Computed values

MACE-MPA-0+D3(BJ) (machine-learned potential) gives a neutral missing Si atom (VSi) in strontium calcium silicide SrCaSi (space group #62) (24-atom cell, from the pure elements) a defect formation enthalpy ΔHf of 2.44 eV. DFT-PBEsol predicts that ordered MgHf0.5Ti0.5O3 (space group #123) has a VRH shear modulus G of 84.66 GPa, a Hill-averaged Young's modulus of 220.5 GPa, an elastic stiffness c11 of 294.6 GPa, an elastic stiffness c12 of 174.7 GPa, an elastic stiffness c13 of 90.28 GPa and an elastic stiffness c33 of 371.5 GPa. DFT-PBEsol gives Mg on the Fe site (MgFe) in Fe2TeSO8F2 (space group #5) (1 in 4) a substitution energy of -2.88 eV. LDA (VWN) predicts that Au substituting for Ru in Ru (space group Fm-3m) (1 in 27) has an average DOS within approximately ±0.4 eV of the Fermi level of 0.987 states/eV per atom. SevenNet-l3i5 (machine-learned potential) gives Ca on the Rb site (CaRb) in rubidium zinc arsenide RbZn4As3 (space group #123) (1 in 4) a substitution energy of -0.46 eV. DFT-PBE predicts that a neutral Ge vacancy (site 1 of 3) in Ge3Si5 (space group Pm) (32-atom cell) has a mean outward NN displacement Δr around the defect of -0.270 Å and a largest atomic shift in the host crystal of 0.347 Å. PET-OMat-S (machine-learned potential) gives AuAg3 (space group R-3m) a cell volume per atom of 17.8 Å³/atom. DFT (LDA) gives Se on the Sb site (SeSb) in ordered GaP0.5As0.25Sb0.25 (space group #156) (1 in 4) (remark: doubtful: it includes the strain energy of another functional's geometry) a substitution energy of -0.49 eV. MACE-MPA-0 (machine-learned potential) predicts that PtNiSi2 (space group Pmc21) has a cell volume per atom of 13.7 Å³/atom. DFT-r2SCAN gives tantalum pentoxide (space group #8) a ΔEf of -3.06 eV atom⁻¹. In experiments on Ta2O5 (phase not stated), the formation enthalpy is -2090 kJ/mol (298 K). DFT-PBEsol gives the (110) surface of rock-salt TiN (space group Fm-3m) (8.9 Å film) a WF of 3.13 eV. In the lab, TiN (Fm-3m) shows a work function of 4.6 eV. DFT (LDA) predicts that the (110) surface plane of iron nickel sulfide FeNiS4 (space group #10) (5.4 Å film) (remark: doubtful) has a WF of 5.13 eV.